1. Ba₂Mg₃Ga (R-3m): r2SCAN width of the hyperbolic frequency range 0.00 eV, mean ε2 over 800–2500 nm (interband only, no Drude term) 40
2. Mg₁₄VGa (Amm2): r2SCAN Mg–V nearest-neighbor distance 3.00 Å, Mg–Ga nearest-neighbor distance 3.01 Å, distance between nearest magnesium atoms 3.05 Å
3. La₂AgN (Cmcm): r2SCAN La–N nearest-neighbor distance 2.54 Å, distance between nearest silver atoms 2.99 Å
4. Sc₃AlN (Pm-3m): r2SCAN bulk modulus B 116 GPa
5. SrPb(CN₂)Cl₂ (Cm): r2SCAN Vzz(C) -4.08 ×10²¹ V/m², ηQ(C) 0.02
6. Cs2PdCl6 (Fm-3m): r2SCAN+rVV10 enthalpy of formation -1.53 eV/atom
7. ScTa₂Co₉ (R-3m): r2SCAN N(EF) with SOC 1.06 per eV per atom, cohesive energy per atom with spin-orbit coupling (SOC) 5.15 eV/atom
8. LiSrAmTeO₆ (Pc): r2SCAN depth of the opposite-spin VBM below the overall VBM 1.86 eV, energy separation between the spin-up and spin-down conduction band minima 1.90 eV
9. NaGdTeS (R3m): r2SCAN+rVV10 mean net atomic charge of Na from Bader analysis 0.86 e, mean net atomic charge of Gd from Bader analysis 1.84 e, mean net atomic charge of Te from Bader analysis -1.27 e, mean net atomic charge of S from Bader analysis -1.42 e
10. Ba₂Pt₄ZnSb₃ (P-4m2): r2SCAN Vzz(Ba) 1.75 ×10²¹ V/m², ηQ(Ba) 0.24, absolute value of the nuclear quadrupole coupling constant of barium 9.99 MHz, Ba NQR frequency ν_NQR (highest line) 5.05 MHz, Vzz(Zn) 3.93 ×10²¹ V/m², ηQ(Zn) 0.00
11. Zr₆WIr₅ (Immm): r2SCAN Re εr at 633 nm wavelength -1.3, ε″(633 nm) 23
12. BaPd₂Sn₃ (C2/m): r2SCAN enthalpy of formation -0.61 eV/atom
13. Ca₂Co₃Ir₂B₄ (Fmmm): r2SCAN imaginary part of the dielectric constant due to interband transitions at 0.5 eV 27, imaginary part of the dielectric constant due to interband transitions at 0.75 eV 28, imaginary part of the dielectric constant due to interband transitions at 1 eV 32, imaginary part of the dielectric constant due to interband transitions at 1.25 eV 29, imaginary part of the dielectric constant due to interband transitions at 1.5 eV 27, imaginary part of the dielectric constant due to interband transitions at 2 eV 20
14. Sr4AlRuO8 (Cmmm), 99Ru Mössbauer spectrum: r2SCAN ruthenium isomer shift referenced to metallic ruthenium 0.05 mm/s, eQV_zz(Ru) 0.13 mm/s, Vzz(Ru) 1.73 ×10²¹ V/m², ηQ(Ru) 0.04
15. Sr₄Ge₅Si₂ (P2/m): r2SCAN (remark: metallic, and in good metals electrons carry most of the heat) Pugh's ductility index (B/G) 1.44, longitudinal sound velocity 4.51 km/s, transverse elastic wave velocity vt 2.71 km/s, Debye velocity 3.00 km/s, θD 304 K, minimum phonon thermal conductivity 0.64 W/m-K
16. LiMn₂SbO₆ (R3): r2SCAN+U cell volume per atom 10.8 A^3/atom
17. Ge3SeS2 (P21/m): r2SCAN+rVV10 hydrostatic pressure coefficient of the energy gap -62.9 meV/GPa, theoretical change in band gap per unit volumetric strain 1.72 eV, theoretical derivative of the smallest direct gap with respect to ln V 2.84 eV, inverse volume compressibility 27.3 GPa
18. LiPa₂PuS₄ (P2/m): r2SCAN modulus of the Pu atomic spin moment with SO coupling 4.58 μB, net spin moment with SOC 2.99 μB per formula unit
19. LaAgZn₃ (P6₃/mmc): r2SCAN Vzz(Zn) -3.29 ×10²¹ V/m², ηQ(Zn) 0.22, absolute value of the nuclear quadrupole coupling constant of zinc 9.71 MHz, Zn NQR frequency ν_NQR (highest line) 2.89 MHz
20. Fe₆RhPt (P4/mmm): r2SCAN N(EF) with SOC 0.52 per eV per atom, cohesive energy per atom with spin-orbit coupling (SOC) 4.91 eV/atom
21. C₄H₄Br₂CuN₈O₆ (P2₁/c): r2SCAN+rVV10 effective DOS Nv (T = 300 K) 3.5e+20 cm⁻³, energy offset ΔE to the next same-spin valence band 0.00 eV, depth of the opposite-spin valence-band top below the VBM 0.30 eV
22. corundum-type cobalt sesquioxide: r2SCAN+U Vzz(Co) 0.37 ×10²¹ V/m², ηQ(Co) 0.00, absolute value of the nuclear quadrupole coupling constant of cobalt 3.72 MHz, Co NQR frequency ν_NQR (highest line) 0.798 MHz, Vzz(O) -5.81 ×10²¹ V/m², ηQ(O) 0.25
23. Cs₂Sr₂IrO₆ (C2/m): r2SCAN shifted to the HSE06 gap 589 nm refractive index for polarization 42° off the c-axis 2.17, n(589 nm) at 27° from the a axis 2.21, nb(589 nm) 2.31
24. PbScInCl6 (P312): r2SCAN+rVV10 theoretical minimum direct band gap 2.99 eV, theoretical band-gap energy (incl. SOC) 2.84 eV